Computed values

monoclinic Cr₂S₄Zr (C2/m, monoclinic), spins alternating (001) planes by HSE06 -> net magnetization 0.0 μ_B/atom